First-principles data

When BaSr2Zr2PbO9 (P3m1) is calculated with PBEsol (remark: doubtful: the cell and its end members may not have kept one structure), the energy of mixing from Ba3Zr2PbO9 and Sr3Zr2PbO9 in the P-3m1 structure is -0.704 meV/atom.